Computed values

1. wurtzite GaN [P6₃mc, No. 186], Li replacing Ga, charge +1, spin 3/2, about Cs symmetry, nucleus: Ga with 4 N at 1.92 to 1.95 Å, 1.95 Å from the atom with the most spin, mean of 4 alike: DFT-HSE06 (remark: a lower, rearranged state exists; the ground state is unsure; the isotropic part lacks core polarization) isotropic ⁶⁹Ga hyperfine coupling a -35.8 MHz, axial ⁶⁹Ga hyperfine coupling b (A∥ = a + 2b) 0.70 MHz